Computed values

[r2SCAN] Cu2HgGeS2Te2 (C2), biaxial ε∥ = +1%, (010) plane: cell volume per atom = 24.2 Å3/atom
[r2SCAN-L] Ru2IrAg (Pmmm): cell volume per atom = 14.9 Å3/atom
[LDA (VWN)] Ba2SrCaS4 (P2/m): mh* (harmonic average over directions) = 0.555 m₀
[BEEF-vdW] Li2InCl3 (P-4m2), at 4 GPa: cell volume per atom = 21.1 Å3/atom
[r2SCAN] TaTiRu6 (P4/mmm): cell volume per atom = 14.3 Å3/atom
[PBEsol+DMFT] Nb3WO6 (R3): largest long-lived d-shell local moment in the paramagnetic state = 0.283 μB, instantaneous d-shell moment (maximum over sites) = 1.574 μB, quasiparticle mass enhancement = 1.199
[PBEsol] Zr4PdHg (P4/mmm): enthalpy of formation = -0.36 eV per atom
[PBEsol] PdAg3 (P63/mmc): cell volume per atom = 16.1 Å3/atom
[PET-MAD-S 1.6 (machine-learned potential)] Fr2WOCl5 (I4mm), at 8 GPa (remark: without LO-TO splitting): maximum zone-center phonon frequency (no LO-TO splitting) = 944 cm^-1
[HSE12s] MgCuAl (I4mm), on the lattice of MgZnAl: calculated bandgap = 0.00 eV
[r2SCAN] Ti5Cu (Cmmm): enthalpy of formation = 0.04 eV per atom
[LDA] Ir4P4Te3S (R3): mh* (harmonic average over directions) = 0.372 m₀, enthalpy of mixing ΔH_mix from the P213 end members IrPTe and IrPS = 64.38 meV per atom